Relaxed structures from a DFT study of the aqueous cleavage of the Si-N bond of Si(OH)F2-NHSiH3 (a cluster model of silicon nitride) by H2PO4⁻; 3 further explicit waters

They can include metastable forms and fragments. Learned potentials proposed many of the starting structures.

The reactants' complex (2 F, 13 H, 1 N, 8 O, 1 P and 2 Si atoms, charge -1, singlet), relaxed in B3LYP-D4 in a continuum of water:
27
pbc="F F F"
O 2.079 -2.997 0.375
Si 2.211 -2.408 -1.111
F 3.689 -1.816 -1.378
F 2.211 -3.675 -2.107
N 1.063 -1.253 -1.524
Si 1.019 -0.109 -2.826
O 1.033 -1.57 2.256
P 0.065 -0.503 1.819
O 0.925 0.803 1.495
O -0.824 -0.139 3.091
O -0.818 -0.834 0.637
O -2.767 1.586 2.546
O -2.463 1.105 -0.134
O -0.218 2.645 -0.035
H 1.684 -2.439 1.128
H 0.3 -1.149 -0.83
H 2.05 -0.501 -3.816
H -0.32 -0.109 -3.466
H 1.299 1.276 -2.362
H 0.48 1.493 0.915
H -1.553 0.53 2.909
H -2.798 1.519 1.561
H -2.5 2.5 2.731
H -3.102 0.862 -0.82
H -1.916 0.294 0.064
H 0.255 2.677 -0.882
H -1.081 2.21 -0.238

The products' complex (2 F, 13 H, 1 N, 8 O, 1 P and 2 Si atoms, charge -1, singlet), relaxed in B3LYP-D4 in a continuum of water:
27
pbc="F F F"
O -0.155 -3.472 -2.172
Si -0.149 -1.823 -1.915
F 1.393 -1.936 -1.125
F -1.643 -1.71 -2.728
N 0.708 0.608 2.492
Si 0.527 2.385 2.82
O -1.711 -0.2 1.581
P -1.858 -0.222 0.081
O -0.802 -1.265 -0.465
O -3.311 -0.819 -0.289
O -1.755 1.08 -0.657
O 0.744 1.748 -1.546
O 2.282 0.294 0.228
O 0.545 -0.714 -2.971
H 0.626 -3.921 -1.817
H -0.23 0.202 2.192
H 0.048 2.97 1.555
H -0.456 2.516 3.911
H 1.859 2.89 3.204
H 2.058 -0.573 -0.169
H 1.368 0.429 1.684
H -0.163 1.613 -1.173
H 0.82 1.001 -2.176
H -0.063 -0.441 -3.674
H 1.801 0.929 -0.358
H 1.046 0.071 3.3
H -3.528 -1.637 0.188

An intermediate (2 F, 13 H, 1 N, 8 O, 1 P and 2 Si atoms, charge -1, singlet), relaxed in B3LYP-D4 in a continuum of water:
27
pbc="F F F"
O 1.126 -0.172 1.531
Si 1.053 -0.519 -0.12
F 1.808 0.978 -0.44
F 0.265 -2.033 0.228
N 2.252 -1.335 -1.045
Si 3.572 -0.622 -1.902
O -0.786 1.537 -2.856
P -1.103 1.256 -1.439
O -0.748 2.5 -0.531
O -2.639 0.961 -1.243
O -0.402 0.002 -0.833
O -2.205 -2.201 1.357
O -3.071 0.397 1.25
O -0.729 1.795 2.013
H 0.823 -0.903 2.09
H 2.161 -2.346 -1.119
H 3.145 0.332 -2.957
H 4.306 -1.733 -2.565
H 4.533 0.09 -1.019
H -0.761 2.328 0.46
H -2.878 0.73 -0.275
H -2.75 -2.785 0.81
H -1.33 -2.177 0.911
H -2.795 -0.552 1.321
H -2.338 0.9 1.667
H -0.519 2.434 2.711
H 0.011 1.137 1.997

An intermediate (2 F, 13 H, 1 N, 8 O, 1 P and 2 Si atoms, charge -1, singlet), relaxed in B3LYP-D4 in a continuum of water:
27
pbc="F F F"
O -1.485 -1.717 -2.185
Si -1.417 -1.007 -0.689
F -3.042 -0.573 -0.686
F -1.639 -1.911 0.661
N 0.452 -1.582 -0.622
Si 1.536 -1.048 -1.961
O -0.852 0.533 -0.487
P -1.341 2.036 -0.218
O 0.01 2.844 -0.491
O -1.735 2.134 1.235
O -2.338 2.483 -1.239
O 1.34 -0.415 1.875
O 2.171 1.885 0.699
O -1.07 0.18 2.918
H -2.343 -1.65 -2.632
H 0.471 -2.608 -0.561
H 1.601 -2.156 -2.935
H 2.87 -0.792 -1.373
H 0.998 0.178 -2.573
H 0.82 2.485 -0.016
H -1.343 0.915 2.297
H 1.907 -0.843 2.533
H 0.828 -1.25 0.289
H 1.924 1.033 1.142
H 2.82 1.641 0.022
H 0.477 -0.22 2.334
H -1.62 -0.576 2.662
